Calculated properties

| formula | system | functional | remark | BE(P 2p3/2) relative to E_vac of the surface prior to adsorption (single-line experimental calibration) [eV] | P 2p3/2 CLS relative to the substrate component [eV] | initial-state contribution to the substrate-referenced phosphorus 2p3/2 binding-energy shift [eV] | final-state term of ΔE_B(P 2p3/2) relative to the substrate peak [eV] |
|---|---|---|---|---|---|---|---|
| bare InP(110) | surface P atom (bonded to 3 In, and to F of the adsorbate; 0.5 Å below the adsorbate-free surface's top heavy atom) beside reacted SF6 (split into F3S (with no bond to the surface), 2 × F (on In) and F (on P)), coverage 0.68 per nm² | r2SCAN ΔSCF on r2SCAN+rVV10 geometries | its lab check passed, but had no case like this; other products may be lower | 135.19 | 1.87 | 1.38 | 0.49 |